{"formula": "gas-phase negative ion formation via e⁻ + SiH2I2 → SiH2I⁻ + I", "xc": "PBE0-D3(BJ)//ωB97X-D3(BJ)", "remark": "not checked against measurements", "0 K thermochemical threshold energy [eV]": 0.97}
{"formula": "ZnCu", "sg": "Pm-3m", "case": "glide on (110) with slip vector 1/2[1-11]", "xc": "LDA on r2SCAN geometries", "remark": "not checked against measurements", "unstable stacking fault energy γ_usf with relaxation only normal to the slip plane [mJ/m²]": 445, "GSFE at full slip (normal relaxation only) [mJ/m²]": 108}
{"formula": "AB-type thermal ALD process for Ru on Ru(0001) (A = Ru(DMPD)2, B = NH3)", "case": "doses: 10 Pa for 2 s then 100 Pa for 10 s, with 5 s purges, dmpd: 2,4-dimethylpentadienyl", "xc": "a mean-field microkinetic model on RPBE//rev-vdW-DF2 (worse than guessing on published processes)", "remark": "this model missed its lab check; the model has no sink for the precursor's carbon, so any that stays limits growth; no growth of Ru; that may be false, as this functional puts deposition too far uphill", "net Ru loading per cycle at T = 100 °C [atoms/nm²]": 0.00, "net Ru loading per cycle at T = 200 °C [atoms/nm²]": 0.00, "net Ru loading per cycle at T = 300 °C [atoms/nm²]": 0.00, "net Ru loading per cycle at T = 400 °C [atoms/nm²]": 0.00}
{"formula": "Pca2_1 HfO2 (001) slab in vacuum (6 cation layers)", "case": "polar axis c, with 2 H2O taken up on each face and 1 × (H⁺ taken off on the positive face and H⁺ added on the negative face) per 26 Å² cell", "xc": "LDA on r2SCAN+rVV10 geometries", "remark": "not checked against measurements; sensitive to the arrangement of H", "vacuum level on the side the polarization points toward minus that on the opposite side [eV]": 0.67}